Computed values

When B1 Br2 Zr2 (R-3m) is calculated with r2SCAN+rVV10, the formation energy is -1.35 eV atom⁻¹.